## HfCs2Ge2O6 (R-3m)
r2SCAN+rVV10 results
bulk modulus B_0: 118 GPa

## AlInO3 (P63/mmc)
hybrid DFT (HSE06) results
calculated direct gap E_g^dir: 4.44 eV